Calculated properties

gas-phase reaction Zr(NMe2)3(NEtMe) → Zr(NHMe)(NMe2)3 + C2H4 / ωB97M(2)//PBE0-D3(BJ) (remark: not checked against measurements) / activation enthalpy at 298 K (one step): 274.6 kJ/mol
gas-phase reaction Al(iPr-amd)I2 → Al(CH3)I2 + CH3CH(CH3)NC(CH3)NCHCH3, iPr-amd: N,N'-diisopropylacetamidinate / r2SCAN+rVV10//PBE0-D3(BJ) (remark: the same calculation in ωB97M-V missed its lab check on main-group barriers; the saddle lies below the separated products; a bond opens before this saddle, over an unknown barrier) / activation enthalpy at 298 K (one step): 247.3 kJ/mol
gas-phase reaction BBr3 + H2O → BBr2(OH) + HBr / ωB97M(2)//PBE0-D3(BJ) (remark: not checked against measurements; the barrier from the reactants' complex may be much higher) / activation enthalpy at 298 K (one step, from separated reactants): 33.2 kJ/mol
gas-phase reaction WCl6 + H2O → WCl5(OH) + HCl / PBE0-D3(BJ) (remark: not checked against measurements; the barrier from the reactants' complex may be much higher) / activation enthalpy at 298 K (one step, from separated reactants): 84.3 kJ/mol / activation entropy at 298 K and 1 bar (one step, from separated reactants): -127 J/(mol K)
gas-phase reaction Sb(NMe2)3 + HF → SbF(NMe2)2 + HNMe2 / r2SCAN-D4//PBE0-D3(BJ) (remark: not checked against measurements; the reactants first form a complex; the barrier from the reactants' complex may be much higher) / activation enthalpy at 298 K (one step, from separated reactants): -55.4 kJ/mol
the gas-phase reaction Al(tBu)3 + HF → Al(tBu)2F + isobutane / ωB97M-V//PBE0-D3(BJ) (remark: not checked against measurements; the reactants first form a complex; the barrier from the reactants' complex may be much higher) / activation enthalpy at 298 K (one step, from separated reactants): -31.1 kJ/mol / Gibbs energy of activation at 298 K and 1 bar (one step, from separated reactants): 12 kJ/mol / Gibbs energy of activation at 500 K and 1 bar (one step, from separated reactants): 42 kJ/mol / Gibbs energy of activation at 700 K and 1 bar (one step, from separated reactants): 71 kJ/mol
gas-phase reaction MoOF4 + Si(CH3)(OSiH3)3 → Mo(OSi(OSiH3)3)(CH3)F4, second reactant: a molecular model of a methyl; surface modeled: a low-k organosilicate / PBE0-D3(BJ)//ωB97X-D3(BJ) (remark: not checked against measurements) / activation enthalpy at 298 K (from separated reactants, singlet path): 201.4 kJ/mol
protonolysis channel of the gas-phase MoCl₅ + (CH₃)₃CNH₂ reaction leading to Mo((CH₃)₃CNH)Cl₄ + HCl / ωB97M-V//ωB97X-D3(BJ) (remark: this method missed its lab check on activation energies) / activation enthalpy at 298 K (from separated reactants, doublet path): 15.7 kJ/mol